Computed values

DD-PBE0 on HSE06 geometries gives Sn at the Si position neighboring Li in an interstitial position in low quartz (silica) (spin-1/2 center with charge 0 and roughly C1 symmetry) a N↑ − N↓ summed over all Li atoms of 0.00 electrons, a N↑ − N↓ summed over all O atoms of 0.51 electrons, a N↑ − N↓ summed over all Si atoms of 0.01 electrons and a N↑ − N↓ summed over all Sn atoms of 0.49 electrons.